Simulation summary

Compound  Space group  System  Theory  Remark  Result
InGaZnO$_4$ in a low-density amorphous state at 5.53 g/cm³  -  Ga atom (with a share of the trapped electrons; neighbours O at 1.84, 1.92 and 1.92 Å; nearest metal Zn at 2.51 Å; 1.67 Å from the defect) at an O vacancy (charge 0; the missing O was bonded to 1 In, 2 Ga and 1 Zn; nearest metals Ga at 1.7 Å, Zn at 1.8 Å, In at 2.4 Å, Ga at 2.5 Å and Ga at 3.4 Å)  r2SCAN ΔSCF  not checked against measurements; a learned potential made the glass  Ga 2p binding energy relative to the average for gallium in the defect-free film -0.70 eV
amorphous mixed oxide of indium, gallium and zinc in the atomic proportions 1:2:1  -  Ga atom (neighbours O at 1.79, 1.83, 1.88 and 1.90 Å; nearest metal In at 2.91 Å), defect-free, quenched sample 3  HSE06 ΔSCF on r2SCAN geometries  not checked against measurements; a learned potential made the glass  Ga 2p binding energy relative to the average for gallium in the defect-free film -0.02 eV
amorphous Ga$_2$O$_3$  -  Ga atom (neighbours O at 1.84, 1.98, 1.98 and 2.01 Å; H at 1.60 Å; nearest metal Ga at 2.92 Å; 1.6 Å from the defect) at an O vacancy holding two H (charge 0; as two H on metals; the missing O was bonded to 3 Ga; nearest metals Ga at 1.6 Å, Ga at 1.8 Å, Ga at 2.7 Å, Ga at 2.8 Å and Ga at 3.4 Å)  r2SCAN ΔSCF  not checked against measurements; a learned potential made the glass  Ga 2p binding energy relative to the average for gallium in the defect-free film 0.04 eV
amorphous In-Ga-Zn oxide (In:Ga:Zn = 2:1:2)  -  Ga atom (with a share of the trapped electrons; neighbours O at 1.90, 1.94 and 1.97 Å; nearest metal In at 2.75 Å; 1.58 Å from the defect) at an O vacancy (charge 0; the missing O was bonded to 3 In and 1 Ga; nearest metals Ga at 1.6 Å, In at 1.9 Å, In at 2.4 Å, In at 2.4 Å and Ga at 3.5 Å)  HSE06 ΔSCF on r2SCAN geometries  not checked against measurements; a learned potential made the glass  Ga 2p binding energy relative to the average for gallium in the defect-free film -0.34 eV
amorphous mixed oxide of indium, gallium and zinc in the atomic proportions 4:2:3  -  Ga atom (neighbours O at 1.82, 1.84 and 1.96 Å; H at 1.59 Å; nearest metal In at 3.20 Å; 1.59 Å from the defect) at an O vacancy holding two H (charge +2; as one H on metal and a hydroxyl; the missing O was bonded to 2 In and 2 Ga; nearest metals Ga at 1.8 Å, Ga at 2.2 Å, In at 2.4 Å, In at 2.5 Å and Zn at 3.5 Å)  HSE06 ΔSCF on r2SCAN geometries  not checked against measurements; a learned potential made the glass; without the cell's charged background, about 0.2 eV higher per unit of positive charge  Ga 2p binding energy relative to the average for gallium in the defect-free film 0.60 eV
amorphous In-Ga oxide (In:Ga = 2:1)  -  Ga atom (neighbours O at 1.81, 1.83, 1.85 and 1.88 Å; nearest metal In at 3.20 Å; 3.94 Å from the defect) at an O vacancy (charge +2; the missing O was bonded to 3 In and 1 Ga; nearest metals Ga at 2.1 Å, In at 2.4 Å, In at 2.6 Å, Ga at 3.2 Å and In at 3.3 Å)  LAK ΔSCF on r2SCAN geometries  not checked against measurements; a learned potential made the glass; without the cell's charged background, about 0.2 eV higher per unit of positive charge  Ga 2p binding energy relative to the average for gallium in the defect-free film -0.19 eV
amorphous mixed oxide of indium, gallium and zinc in the atomic proportions 1:3:2  -  Ga atom (with a share of the trapped electrons; neighbours O at 1.83, 1.97 and 2.02 Å; nearest metal In at 2.64 Å; 2.2 Å from the defect) at an O vacancy holding one H (charge -1; as H on metal; the missing O was bonded to 1 In and 3 Ga; nearest metals Ga at 1.8 Å, Ga at 2.2 Å, In at 2.2 Å, Ga at 2.4 Å and Ga at 3.0 Å)  HSE06 ΔSCF on r2SCAN geometries  not checked against measurements; a learned potential made the glass; metals trap two of the electrons, and in HSE06 such forms are almost never as stable as charge +1; includes a lasting rearrangement of the glass; without the cell's charged background, about 0.2 eV higher per unit of positive charge  Ga 2p binding energy relative to the average for gallium in the defect-free film -0.43 eV
a-In-Ga-O (cation ratio In:Ga = 1:5)  -  Ga atom (with a share of the trapped electrons; neighbours O at 1.87, 1.95 and 2.02 Å; nearest metal Ga at 2.56 Å; 1.48 Å from the defect) at an O vacancy (charge 0; the missing O was bonded to 3 Ga; nearest metals Ga at 1.5 Å, Ga at 1.6 Å, Ga at 2.3 Å, In at 3.1 Å and Ga at 3.4 Å)  HSE06 ΔSCF on r2SCAN geometries  not checked against measurements; a learned potential made the glass  Ga 2p binding energy relative to the average for gallium in the defect-free film -0.33 eV
amorphous In-Ga-Zn oxide (In:Ga:Zn = 2:2:1)  -  Ga atom (neighbours O at 1.82, 1.83, 1.85 and 1.96 Å; nearest metal Zn at 2.89 Å; 2.39 Å from the defect) at interstitial H (charge +1; as a hydroxyl; nearest metals Ga at 2.4 Å, Ga at 2.4 Å, In at 2.9 Å, In at 3.1 Å and Ga at 3.1 Å)  HSE06 ΔSCF on r2SCAN geometries  not checked against measurements; a learned potential made the glass; without the cell's charged background, about 0.2 eV higher per unit of positive charge  Ga 2p binding energy relative to the average for gallium in the defect-free film 0.09 eV
amorphous mixed oxide of indium, gallium and zinc in the atomic proportions 3:1:2  -  Ga atom (neighbours O at 1.87, 1.90, 1.93, 1.95 and 2.11 Å; nearest metal Zn at 3.03 Å), defect-free, quenched sample 1  HSE06 ΔSCF on r2SCAN geometries  not checked against measurements; a learned potential made the glass  Ga 2p binding energy relative to the average for gallium in the defect-free film -0.23 eV
GaAs  -  H$_{\mathrm{i}}$-As$_{\mathrm{Ga}}$, charge +1, atom: Ga with 4 As at 2.44 to 2.50 Å, 4.0 Å from the defect  r2SCAN ΔSCF  such values missed their lab check, which had only other elements; one k-point can split like atoms by about 0.3 eV  ΔE$_B$(Ga 2p) relative to the perfect crystal 0.29 eV; initial-state Ga 2p binding-energy shift with respect to the pristine crystal 0.30 eV; final-state relaxation contribution to the Ga 2p BE shift from the perfect-lattice value -0.01 eV
zinc blende SiGe  -  Sb$_{\mathrm{Si}}$-Ga$_{\mathrm{Si}}$, an ordered alloy, charge 0, atom: Ga with 4 Ge at 2.41 to 2.42 Å, part of the defect  HSE06 ΔSCF on r2SCAN geometries  such values missed their lab check, which had only other elements; one k-point can split like atoms by about 0.3 eV  Ga 2p core-level binding energy shift relative to substitutional Ga on the Si site in charge state -1 0.30 eV
amorphous mixed oxide of indium, gallium and zinc in the atomic proportions 4:1:1  -  Ga atom (with a share of the trapped electrons; neighbours O at 1.86, 1.86 and 1.92 Å; nearest metal In at 2.61 Å; 2.62 Å from the defect) at an O vacancy holding one H (charge -1; as H on metal; the missing O was bonded to 3 In and 1 Ga; nearest metals In at 2.2 Å, In at 2.2 Å, Ga at 2.6 Å, In at 2.9 Å and In at 3.0 Å)  LAK ΔSCF on r2SCAN geometries  not checked against measurements; a learned potential made the glass; metals trap two of the electrons, and in HSE06 such forms are almost never as stable as charge +1; includes a lasting rearrangement of the glass; without the cell's charged background, about 0.2 eV higher per unit of positive charge  Ga 2p binding energy relative to the average for gallium in the defect-free film -0.30 eV
amorphous In-Ga-Zn oxide (In:Ga:Zn = 1:3:6)  -  Ga atom (neighbours O at 1.84, 1.87 and 1.91 Å; H at 1.57 Å; nearest metal Ga at 2.98 Å; 1.57 Å from the defect) at interstitial H (charge -1; as H on metal; nearest metals Ga at 1.6 Å, In at 2.4 Å, Zn at 2.9 Å, Ga at 2.9 Å and Ga at 3.0 Å)  HSE06 ΔSCF on r2SCAN geometries  not checked against measurements; a learned potential made the glass; usually not the lowest form at this charge; without the cell's charged background, about 0.2 eV higher per unit of positive charge  Ga 2p binding energy relative to the average for gallium in the defect-free film 0.18 eV
amorphous In-Ga oxide (In:Ga = 1:2)  -  Ga atom (with a share of the trapped electrons; neighbours O at 1.87, 1.90 and 1.97 Å; nearest metal In at 2.75 Å; 1.62 Å from the defect) at an O vacancy (charge 0; the missing O was bonded to 2 In and 1 Ga; nearest metals Ga at 1.6 Å, In at 1.9 Å, In at 2.4 Å, Ga at 3.0 Å and Ga at 3.4 Å)  HSE06 ΔSCF on r2SCAN geometries  not checked against measurements; a learned potential made the glass  Ga 2p binding energy relative to the average for gallium in the defect-free film -0.34 eV
CuAu-I ordered GaInAs$_2$  -  V$_{\mathrm{In}}$-V$_{\mathrm{As}}$, In and Ga in alternate (001) planes (the real alloy is mostly random), charge 0, atom: Ga with 3 As at 2.40 to 2.42 Å, 3.1 Å from the defect  r2SCAN ΔSCF  such values missed their lab check, which had only other elements; one k-point can split like atoms by about 0.3 eV  ΔE$_B$(Ga 2p) relative to the perfect crystal 0.45 eV; initial-state Ga 2p binding-energy shift with respect to the pristine crystal 0.56 eV; final-state relaxation contribution to the Ga 2p BE shift from the perfect-lattice value -0.11 eV
SiO$_2$/GaN stack with interfaces on the polar GaN faces  -  Ga atom (bonded to 4 N at 1.89 to 2.20 Å; 2.0 Å from the defect's centre; 3.2 Å into the GaN from the interface at the N face (000-1) of GaN) at interstitial H (charge +1; 5.2 Å into the GaN from the interface at the N face (000-1) of GaN) in a stack  r2SCAN ΔSCF on HSE06 geometries  atoms' shifts narrowly missed their lab check; one small model of the interface  Ga 2p binding energy shift referenced to the average in the interior of defect-free GaN 1.05 eV
a-SiO$_2$-coated a-InGaZnO$_4$  -  Ga atom (bonded to 3 O at 1.79 to 1.85 Å and 1 F at 1.90 Å; bonded to the added F; 2.7 Å into the amorphous InGaZnO4 from the interface) at an O vacancy with added F (charge +1; 1.3 Å into the amorphous InGaZnO4 from the interface) in a stack  HSE06 ΔSCF  atoms' shifts narrowly missed their lab check; one small model of the interface; includes a wider rearrangement of the stack  gallium 2p binding energy minus its average over the interior of the amorphous InGaZnO$_4$ lacking the defect 0.54 eV
a-In-Ga-O (cation ratio In:Ga = 1:1)  -  Ga atom (neighbours O at 1.86, 1.86, 1.90, 1.91 and 2.13 Å; nearest metal In at 2.99 Å; 3.01 Å from the defect) at an O vacancy (charge +2; the missing O was bonded to 1 In and 2 Ga; nearest metals Ga at 1.7 Å, Ga at 1.8 Å, In at 2.1 Å, Ga at 3.0 Å and Ga at 3.2 Å)  r2SCAN ΔSCF  not checked against measurements; a learned potential made the glass; without the cell's charged background, about 0.2 eV higher per unit of positive charge  Ga 2p binding energy relative to the average for gallium in the defect-free film -0.69 eV
amorphous In-Ga-Zn oxide (In:Ga:Zn = 5:1:3)  -  Ga atom (neighbours O at 1.93, 1.93, 1.99 and 2.03 Å; H at 1.66 Å; nearest metal Zn at 3.12 Å; 1.66 Å from the defect) at an O vacancy holding two H (charge 0; as two H on metals; the missing O was bonded to 3 In and 1 Ga; nearest metals Ga at 1.9 Å, In at 2.3 Å, In at 2.3 Å, In at 2.4 Å and In at 3.5 Å)  HSE06 ΔSCF on r2SCAN geometries  not checked against measurements; a learned potential made the glass  Ga 2p binding energy relative to the average for gallium in the defect-free film 0.14 eV
amorphous mixed oxide of indium, gallium and zinc in the atomic proportions 1:1:2  -  Ga atom (neighbours O at 1.83, 1.88 and 1.89 Å; H at 1.55 Å; nearest metal In at 2.89 Å; 1.55 Å from the defect) at an O vacancy holding one H (charge -1; as H on metal; the missing O was bonded to 2 Ga and 1 Zn; nearest metals Ga at 1.6 Å, Zn at 2.0 Å, In at 3.0 Å, Zn at 3.2 Å and Zn at 3.4 Å)  r2SCAN ΔSCF  not checked against measurements; a learned potential made the glass; it may ionize in a larger cell; metals trap two of the electrons, and in HSE06 such forms are almost never as stable as charge +1; includes a lasting rearrangement of the glass; without the cell's charged background, about 0.2 eV higher per unit of positive charge  Ga 2p binding energy relative to the average for gallium in the defect-free film -0.27 eV
wurtzite ZnO  P63mc  Ga on Zn's site next to Li on Zn's site, charge 0, atom: Ga with 4 O at 1.84 to 1.89 Å, part of the defect  r2SCAN ΔSCF  such values missed their lab check, which had only other elements  Ga 2p core-level binding energy shift relative to substitutional Ga on the Zn site in charge state +1 -0.52 eV; initial-state component of the Ga 2p XPS chemical shift, referenced to gallium substituting for zinc in the +1 charge state -0.54 eV; final-state component of the Ga 2p CLS (vs. Ga_Zn with q = +1) 0.02 eV
a-Al$_2$O$_3$-coated a-In$_3$GaZn$_2$O$_8$  -  Ga atom (bonded to 4 O at 1.81 to 1.94 Å; 6.4 Å into the amorphous In3GaZn2O8 from the interface) in a stack  r2SCAN ΔSCF on HSE06 geometries  atoms' shifts narrowly missed their lab check; one small model of the interface  Ga 2p XPS peak shift towards higher binding energy from the average position inside the amorphous In$_3$GaZn$_2$O$_8$ 0.15 eV
Al2O3 on In0.5Ga0.5As(110)  -  Ga atom (bonded to 3 As at 2.43 to 2.46 Å; 1.1 Å into the In0.5Ga0.5As from the interface) in a stack  PBEsol ΔSCF on HSE06 geometries  atoms' shifts narrowly missed their lab check; one small model of the interface; the alloy is an ordered stand-in  Ga 2p binding energy shift relative to the average inside the In$_{0.5}$Ga$_{0.5}$As layer 0.25 eV; initial-state Ga 2p CLS (vs. In$_{0.5}$Ga$_{0.5}$As interior average) 0.13 eV; final-state (relaxation) component of the Ga 2p chemical shift referenced to the mean peak position inside the In$_{0.5}$Ga$_{0.5}$As 0.12 eV